Computed values

At the DFT-HSE06 level, the (110) surface plane of indium gallium arsenide (InGaAs2) [I-42d] (slab thickness = 6.2 Å) shows a mean nearest-neighbour (NN) spacing of 2.489 Å, a vertical distance between the film's topmost and bottommost nuclei of 4.820 Å and a minimum distance between any two atoms of 2.421 Å.